First-principles data

compound  space group  method  result
double perovskite Ca2IrMgO6  -  r2SCAN  elastic constant (C44) 92.9 GPa; elastic constant (C55) 76.4 GPa; elastic constant (C66) 78.0 GPa; elastic constant (C15) -4.2 GPa; elastic constant (C25) 0.6 GPa; elastic constant (C35) -1.7 GPa
Al4Ga3La2Pd  P-4m2  r2SCAN  nearest neighbours (Ga–Al) 2.53 Å; nearest neighbours (Pd–Al) 2.53 Å; nearest neighbours (La–Ga) 3.29 Å
Co4Ni4Pt5  I4/m  r2SCAN  quadrupole coupling size (Ni) 8.12 MHz; highest NQR line (Ni) 4.10 MHz
S2SeSn3  Immm  r²SCAN+rVV10  sunlight absorbed by an opaque piece 45 %; daylight through a 10 nm film 12 %; width of hyperbolic range 0.00 eV; mean interband ε2 from 800 to 2500 nm 19
RaIrCl6  C2/c  r²SCAN+rVV10 shifted to the HSE06 gap  refractive index at 589 nm (at 24° from c) 1.94; refractive index at 589 nm (along b) 2.23; refractive index at 589 nm (at 27° from a) 2.41
Cu2RhY3  P4/mmm  r2SCAN  states at the Fermi level per eV per atom of its element (Y 4d) 0.69; states at the Fermi level per eV per atom of its element (Rh 4d) 0.67; states at the Fermi level per eV per atom of its element (Cu 3d) 0.097
AgCeCl6Tl  P-31c  r²SCAN+rVV10  electron density of states mass 42 m_e; effective density of conduction states at 300 K 6.9e+21 per cm³; distance to the next conduction band 0.00 eV; hole mass 2.2 m_e; hole density of states mass 3.2 m_e; effective density of valence states at 300 K 1.4e+20 per cm³
Cu4Pt4Rh  I4/mmm  r2SCAN  nearest neighbours (Cu–Cu) 2.57 Å; nearest neighbours (Pt–Pt) 2.66 Å; nearest neighbours (Rh–Pt) 2.70 Å
AsIrP  P2_1  r2SCAN  distance to the next valence band 0.00 eV
BaGaLa  P4/nmm  r2SCAN  resistivity times mean free path along worst axis 190 ×10⁻¹⁶ Ω m²
Ca2Pd12As7  P-3  r2SCAN  field gradient Vzz (Ca) -0.24 ×10²¹ V/m²; field gradient's asymmetry (Ca) 0.00; quadrupole coupling size (Ca) 0.234 MHz; highest NQR line (Ca) 0.050 MHz
SrCa(OH)2Br2  P3m1  r2SCAN  formation energy -2.18 eV/atom
Mg3PdZn8  R3m  r2SCAN  shear modulus 51.2 GPa; Young's modulus 129 GPa; Poisson ratio 0.26; density 6.36 g/cm³; hydrostatic bulk modulus 88.7 GPa; universal anisotropy index 0.16
BrHK2O  P2_1/m  r²SCAN shifted to the HSE06 gap  onset of direct absorption at 1 per μm 5.30 eV; calculated onset above band gap 0.12 eV; onset of direct absorption at 10 per μm 6.59 eV; direct absorption at 589 nm 0.00 per μm; efficiency of an ideal solar cell 0.5 μm thick by direct absorption 0.0 %
AsSe3Te4Y8  R-3m  r²SCAN+rVV10  permittivity at 633 nm (ε1) -2.9; permittivity at 633 nm (ε2) 6.5
ZrPtGa  P-62c  r2SCAN  quadrupole coupling size (Ga) 13.1 MHz; highest NQR line (Ga) 7.38 MHz